First-principles data

## low-density non-crystalline InGaZnO₄ (mass density 5.24 g/cm³), In atom (neighbours O at 2.16, 2.18, 2.19 and 2.33 Å; H at 1.73 Å; nearest metal In at 3.16 Å; 1.73 Å from the defect) at interstitial H (charge -1; as H on metal; nearest metals In at 1.7 Å, Ga at 3.1 Å, Ga at 3.5 Å, Zn at 3.7 Å and Ga at 3.7 Å)
LAK on r2SCAN geometries results
remark: such values missed their lab check, which had only other elements; a learned potential made the glass; usually not the lowest form at this charge; the sign means little, as η is near 1
quadrupole coupling C_Q of ¹¹⁵In: -443 MHz
field-gradient asymmetry η: 0.98

## diamond-cubic Ge (space group Fd-3m), vacancy of Ge next to interstitial F, net spin 2 μB at charge -1 and 1 μB at charge -2
DD-r2SCAN results
remark: the spin is unsure; one vibration describes it poorly; such values missed their lab check
Huang Rhys factor (charge -1, from the geometry of charge -2): 14
effective phonon energy (charge -1, along the -1/-2 configuration coordinate): 9 meV
Huang Rhys factor (charge -2, from the geometry of charge -1): 14
effective phonon energy (charge -2, along the -1/-2 configuration coordinate): 10 meV
emission width at 0 K (hole capture at charge -2): 0.05 eV

## an O vacancy with added NH near the interface of amorphous Al2O3 on amorphous InGaZnO4, 0.2 Å into the amorphous InGaZnO4 from interface 1
HISS results
remark: one site in one model; a lower structure may be missing; the passivant doesn't stay bonded at the defect; includes a wider rearrangement of the stack; not checked against measurements
binding energy (positive if bound) relative to a free NH radical (Fermi level at the VBM of amorphous InGaZnO4): 6.79 eV
binding energy (positive if bound) relative to a free NH radical (Fermi level at mid-gap of amorphous InGaZnO4): 3.23 eV

## adsorbate-free Ru (0001) facet, Si atom (in C8H20N2Si; bonded to 2 N, and to 2 Ru of the surface) of reacted SiH2(NEt2)2 (split into C8H20N2Si (on Ru) and 2 × H (on Ru)), coverage 0.63 per nm²
RPBE ΔSCF on r2SCAN+rVV10 geometries results
remark: not checked against measurements; other products may be lower
core-level Si 2p3/2 binding-energy shift (relative to Si bonded to 2 H and 2 N in gaseous SiH2(NEt2)2, after adding the adsorbate-free surface's work function): -0.89 eV

## tetragonal Ba₂Bi (space group I4/mmm), r2SCAN structure
PBEsol results
remark: without dispersion, so weakly bound layers or chains may lie too far apart
mean Fermi velocity: 3.08 ×10⁵ m/s

## amorphous Ga2O3, O atom (bonded to 3 Ga; 3.07 Å from the defect) at interstitial H (charge -1; as a hydroxyl; nearest metals Ga at 2.5 Å, Ga at 2.6 Å, Ga at 2.6 Å, Ga at 2.7 Å and Ga at 3.0 Å)
LAK on r2SCAN geometries results
remark: such values missed their lab check; a learned potential made the glass; metals trap two of the electrons, and in HSE06 such forms are almost never as stable as charge +1
quadrupole coupling C_Q of ¹⁷O: 4.92 MHz

## near-interface H interstitial at Al₂SiO₅ on GaN(0001), 5.1 Å into the GaN from interface 2, the N face, (000-1), of GaN against Al2SiO5, bonded to 1 Ga + 1 N at charge +1, bonded to 3 Ga at charge -1
HSE06 results
remark: one site in one model; this method missed its lab check; includes rebonding
mass-weighted displacement ΔQ between the charge states (+1/-1): 7.8 amu^½ Å

## amorphous In-Ga-Zn oxide (In:Ga:Zn = 2:1:2), O atom (bonded to 3 In and 1 Ga at 1.94 to 2.49 Å), defect-free, quenched sample 2
r²SCAN results
remark: such values missed their lab check; a learned potential made the glass
quadrupole coupling C_Q of ¹⁷O: 2.74 MHz
field-gradient asymmetry η: 0.54

## bixbyite indium oxide, Be_In center, C2-symmetric In site, charge -1, Be relaxed off the site, no free-carrier scattering, 1e20 defects/cm³
PBEsol (partly with r2SCAN force constants) + T-matrix and Boltzmann transport results
remark: the same calculation in r2SCAN missed its lab check on dopants that give free carriers; the defect's scattering is probably a little low
lattice thermal conductivity at 300 K (free paths limited by boundaries to 20 nm): 3.18 W/(m K)
lattice thermal conductivity at 300 K (free paths limited by boundaries to 100 nm): 5.10 W/(m K)
lattice thermal conductivity at 300 K (free paths limited by boundaries to 1000 nm): 8.43 W/(m K)

## polar Pca2₁ Hf₀.₅Zr₀.₅O₂ with cation-site fractions of 6.25% Ca and 6.25% W, stress-free, one quasi-random Hf14Zr14Ca2W2O64 cell, single domain, axis 1 the long one and 3 along the polarization as counted from fluorite
LDA results
remark: not checked against measurements
piezoelectric constant d33: -3.2 pm/V
piezoelectric constant d31: -1.8 pm/V
piezoelectric constant d32: -2.0 pm/V
piezoelectric constant d15: -1.8 pm/V
piezoelectric constant d24: 8.8 pm/V
piezoelectric constant d33,f of a clamped film (along c): -4.52 pm/V

## low quartz (silica), P_Si-V_O pair, in its lowest form at each charge
DD-r2SCAN results
remark: not checked against measurements
relaxation volume (charge +1, Fermi level at the valence band top): -23.5 Å³
relaxation volume (charge +1, Fermi level at the conduction band bottom): -2.8 Å³
slope of the formation energy with tensile biaxial strain in the (001) plane (charge +1, Fermi level at the valence band top): 95 meV/%
slope of the formation energy with tensile strain under uniaxial stress along [100] (charge +1, Fermi level at the valence band top, minimum over orientations): 16 meV/%
slope of the formation energy with tensile strain under uniaxial stress along [100] (charge +1, Fermi level at the valence band top, maximum over orientations): 80 meV/%

## amorphous indium gallium zinc oxide with an atomic ratio of In:Ga:Zn = 3:1:2, O atom (of a hydroxyl; neighbours Zn at 1.99 Å (which has 5 O), In at 2.21 Å (6 O), In at 2.45 Å (6 O); H at 0.967 Å; 0.97 Å from the defect) at interstitial H (charge +1; as a hydroxyl; nearest metals Zn at 2.5 Å, Ga at 2.5 Å, In at 2.6 Å, In at 2.8 Å and In at 2.9 Å)
r2SCAN with a full core hole results
remark: such values missed their lab check; a learned potential made the glass
shift of the onset of the O K-edge absorption (relative to the same atom without the defect): 2.18 eV
shift of the centroid of the O K-edge absorption (relative to the same atom without the defect): 0.76 eV